{"formula": "Hf4ZnInC2", "sg": "P-6m2", "xc": "LDA", "DOS near EF (about ±0.4 eV) [states/eV per atom]": 0.504}
{"formula": "La4Pt3Ni", "sg": "Pmm2", "case": "Pd substituting for Ni, 1 in 4", "xc": "PBEsol", "substitutional energy [eV]": -1.04}
{"formula": "RhCu4Al5(110)", "sg": "#83", "case": "slab thickness = 9.3 Å", "xc": "r2SCAN+rVV10", "DOS near EF (about ±0.2 eV) [states/eV per atom]": 0.321}
{"formula": "MoRh3Al2", "sg": "P4/mmm", "case": "(110) surface, 4.0 Å film", "xc": "HSE06", "work function Φ [eV]": 4.65}
{"formula": "In4Ga3As7", "sg": "#1", "case": "neutral As_Ga (site 2 of 3), supercell size: 28 atoms", "xc": "HSE06", "calculated energy gap between occupied and unoccupied states [eV]": 0.000}
{"formula": "Ag3SeF2", "sg": "Immm", "xc": "TM", "remark": "doubtful: it includes the strain energy of another functional's geometry", "enthalpy of formation [eV per atom]": -0.72}
{"formula": "Cu2ZnSiS2Te2", "sg": "#42", "xc": "N12", "hole conductivity effective mass (directional harmonic mean) [m0]": 0.425}
{"formula": "NbMoCoAl9", "sg": "#149", "case": "neutral Nb_Al (site 1 of 4), supercell size: 36 atoms", "xc": "r2SCAN", "remark": "doubtful", "net spin magnetic moment per cell [μ_B]": 6.321}
{"formula": "Au4Ag", "sg": "#12", "case": "In_Au, substituted fraction x = 1/24", "xc": "PET-MAD-S 1.6 (machine-learned potential)", "substitutional energy [eV]": -0.41}
{"formula": "Co2PdNi2", "sg": "R-3m", "case": "(10-11) surface, 6.6 Å film", "xc": "r2SCAN+rVV10", "work function Φ [eV]": 4.69}
{"formula": "Ca4Zn4AsP3H4", "sg": "Cm", "xc": "r2SCAN", "enthalpy of formation [eV per atom]": -0.82}
{"formula": "TiMo5Al2", "sg": "#166", "xc": "HSE06", "DOS near EF (about ±0.4 eV) [states/eV per atom]": 0.867}
{"formula": "Sr2Rh2GeSi", "sg": "P4mm", "xc": "r2SCAN-L", "DOS near EF (about ±0.4 eV) [states/eV per atom]": 0.521}
{"formula": "Pt2S2SeTe", "sg": "#8", "case": "neutral Cu_i, 36-atom supercell, referenced to the pure elements", "xc": "PET-OMat-S (machine-learned potential)", "remark": "doubtful: it includes the strain energy of another functional's geometry", "formation energy [eV]": 1.20}
{"formula": "TaNbMo2", "sg": "#123", "case": "W_Mo, 12.5% W doping", "xc": "r2SCAN", "DOS near EF (about ±0.4 eV) [states/eV per atom]": 0.728}
{"formula": "YRh2B2C", "sg": "I4/mmm", "case": "(100) surface, 9.4 Å film", "xc": "TM", "work function Φ [eV]": 4.27}
{"formula": "HgZn3Se4(11-20)", "sg": "#156", "case": "slab thickness = 8.1 Å", "xc": "optB88-vdW", "valence band maximum below the vacuum level [eV]": 5.93}
{"formula": "Hf2TiS4Se2", "sg": "#12", "case": "2D sheet, layer count 2", "xc": "HSE12s", "calculated Eg (direct) [eV]": 1.210}
{"formula": "GdCd2(11-20)", "sg": "#191", "case": "slab thickness = 7.4 Å", "xc": "HSE06", "calculated VBM–CBM gap [eV]": 0.00}
{"formula": "Ba2LaAg6(10-10)", "sg": "#191", "case": "slab thickness = 14.4 Å", "xc": "AM05", "calculated VBM–CBM gap [eV]": 0.00}
{"formula": "BaMg3", "sg": "P63/mmc", "xc": "r2SCAN+rVV10", "DOS near EF (about ±0.2 eV) [states/eV per atom]": 0.900}
{"formula": "InGa5N3As3", "sg": "P3m1", "case": "C substituting for N (site 1 of 3), 1 in 12", "xc": "revPBE0", "remark": "doubtful", "net spin magnetic moment per cell [μ_B]": 0.500, "maximum site-projected spin moment [μ_B]": 0.071}
{"formula": "zinc-blende GaSb", "sg": "F-43m", "case": "Ta substituting for Ga, 6.25% Ta", "xc": "MS0", "net spin magnetic moment per cell [μ_B]": 2, "maximum site-projected spin moment [μ_B]": 1.134}
{"formula": "HfZr5N5", "sg": "#12", "xc": "PBEsol", "lowest optical-branch frequency at the BZ center (negative for an imaginary mode) [1/cm]": 146.1}